PET-OMAD-S+D3(BJ) (machine-learned potential) run on Sc2Sb2Se3Te3 (Cm, #8), 2D slab, 3 layers finished: cleavage energy = 0.84 J/m²
r2SCAN+SOC run on (010)-oriented In8GaBi2 surface (Immm, #71), 8.0 Å film finished: surface energy = 0.34 J/m²
HISS run on Fe5Co (P-1, #2) finished: net moment = 2.67 μB per atom
PBEsol+DMFT run on CuPd4O8 (R3m, #160) finished: computed band gap = 0.47 eV
DFT-PBEsol run on Y3Cu7Zn2 (C2/m), Zr substituting for Y (16-fold site), 1 in 9 finished: density of states within about 0.4 eV of the Fermi level = 0.605 states/eV per atom
PBEsol+DMFT run on Fe3Si (Fm-3m) finished: largest lasting moment of a d shell in the paramagnet = 2.300 μB, largest instantaneous moment of a d shell = 2.578 μB
HSE06+D3(BJ) run on Hf4Se5Te3 (Pm), sheet, 1 layer finished: computed smallest direct gap = 0.656 eV
r2SCAN+rVV10 run on SrCu2O2 (I41/amd, #141), Pt replacing Cu, 1 in 12 finished: net spin moment of the cell = 0.998 μB, largest spin moment on one atom = 0.215 μB
HISS run on GdCrO3 (Pnma), (100) surface, 11.0 Å film (remark: not the ground state) finished: net moment = 2.00 μB per atom
r2SCAN+D4 run on (001)-oriented anticotunnite Mg2Si surface, 12.0 Å film finished: computed band gap = 0.00 eV [expt.: bulk Mg2Si (antifluorite, Fm-3m): band gap 0.77 eV (0 K, indirect)]
rSCAN run on Si5Ge2CSn2 (Cm, #8) finished: density of states within about 0.4 eV of the Fermi level = 0.050 states/eV per atom
DFT-PBEsol run on (110)-oriented Ti2CrRh surface (P4/mmm, #123), 8.5 Å film finished: surface energy = 2.59 J/m²
DFT-r2SCAN run on IrGa4Al (I4/mcm, #140), Li replacing Ga, 1 in 16 finished: density of states within about 0.4 eV of the Fermi level = 0.332 states/eV per atom
TM run on (001)-oriented PtCu surface (I41/amd, #141), 15.2 Å film finished: work function = 5.38 eV
DFT-PBEsol run on Ti3Si (Pm-3n, #223), neutral Si monovacancy, 32-atom cell finished: density of states within about 0.4 eV of the Fermi level = 1.407 states/eV per atom
HSEsol run on Y5Ag (P4/mmm), (110) surface, 5.0 Å film finished: work function = 2.75 eV